DFT results

At the r2SCAN meta-GGA level, In-site Ga in TaNbIn intermetallic (I4mm) (substitution level 1/9) shows a DOS within ~0.4 eV of EF of 0.748 states/eV per atom.
At the vdW-DF3-opt2 level, V6TeSe3 (Amm2) (remark: doubtful: it includes the strain energy of another functional's geometry) shows a formation energy from the elements of -0.46 eV/atom.
According to DD-r²SCANH, AlB2P2As (Cmc21) has a calculated largest spacing between adjacent energy levels near the Fermi level of 1.107 eV and a calculated occupied-unoccupied gap of 1.107 eV.
According to r2SCAN meta-GGA, a neutral vanadium vacancy defect in Ta4V3 intermetallic (P6/mmm) (28-atom host supercell, V-rich regime) has a ΔEf of 2.96 eV.